DFT results

According to hybrid DFT (HSE06), SrCaFeNbO6 in F-43m has a magnitude of the largest Fe magnetic moment within atomic spheres of 4.04 μ_B.
When RbMnCl3 (phase not stated) is measured, the ordered moment is 4.2 μB (for Mn, 4.2 K, from (102) magnetic line, neutron diffraction). According to hybrid DFT (HSE06), hexagonal RbMnCl3 in P63/mmc has a magnitude of the largest Mn magnetic moment within atomic spheres of 4.45 μ_B.